formula	space group	case	functional	mean distance to the nearest neighbour [Å]	distance between the film's outermost nuclei [Å]	shortest distance between two atoms [Å]
TiMoAl4	P2/m	(100) surface, 6.1 Å film	GGA-PBE	2.693	4.373	2.620